Crystal  System  Functional  Remark  Result
4H-SiC  vacancy–gallium defect pair (V(C)–Ga(Si)), in its lowest form at each charge  DD-r2SCAN  not checked against measurements  lowest eigenvalue of the elastic dipole tensor in charge state -1, with the Fermi level at the VBM (positive for lattice expansion) -7.4 eV; elastic dipole tensor, middle principal component, q = -1, EF at VBM, positive if the defect expands the lattice -3.2 eV; elastic dipole tensor, max. principal value (q = -1, EF at VBM, > 0 for expansion) 17.4 eV
single Si adatom on α-quartz SiO2(0001) with 9.7 geminal silanols per nm²  -  rev-vdW-DF2  the same calculation in r2SCAN+rVV10 missed its lab check on barriers; the adatom is only metastable, as it can react with the surface  adatom migration barrier for hopping in the most favourable direction 0.560 eV